Simulation summary

## Ir₂SnSb (1 1 0) in Pmc2₁
r2SCAN results
work function Φ: 4.67 eV

## MgAl₂As₂ in R3̄m
r2SCAN results
mass density: 3.54 g/cc
energy above the lowest-energy combination of other phases: 124 meV atom⁻¹
cohesive energy: 3.40 eV/atom

## Mg₈Ti₃TaCO₇N₄ in P6₃mc
r2SCAN results
mass density: 5.07 g/cc
energy above the lowest-energy combination of other phases: 20 meV atom⁻¹
cohesive energy: 5.80 eV/atom
total density of states (TDOS) at E_F: 0.10 per eV per atom

## magnesium germanium phosphide (MgGeP₂) in I4̄2d
r2SCAN+rVV10 results
mass density: 3.02 g/cc
energy above the lowest-energy combination of other phases: 12 meV atom⁻¹
cohesive energy: 3.64 eV/atom
experiment: MgGeP2 (sphalerite, F-43m): density 2.92 g/cm³ (298 K, X-ray)

## Ba₄InSb₃O₁₂ in I4₁/amd
r2SCAN results
electronic contribution to the dielectric constant from r2SCAN: 5.52

## TiVC₂ in R3̄m, spin-orbit: if heavy
r2SCAN results
logarithmic average phonon frequency ω_log in r2SCAN, including any spin-orbit correction: 36.7 meV
London magnetic penetration depth of the defect-free crystal: 51 nm
ξ_0 (clean limit, r2SCAN + any SOC correction): 85 nm
spread of the SC gap Δ(k) over the FS (r2SCAN, incl. any SOC correction): 63 %
electron–phonon coupling constant times mean square phonon energy (r2SCAN, including any spin–orbit correction): 1271 meV²

## Ca₂Y₃In₃Te₈ in R3̄m
r2SCAN results
mass density: 5.27 g/cc
energy above the lowest-energy combination of other phases: 33 meV atom⁻¹
cohesive energy: 3.95 eV/atom

## defect chalcopyrite cobalt thiogallate
r2SCAN results
largest atomic magnetic moment: 2.34 Bohr magnetons
saturation magnetization: 0.00 T
ferromagnetic stabilization energy relative to the lowest competing magnetic order: -9 meV per magnetic atom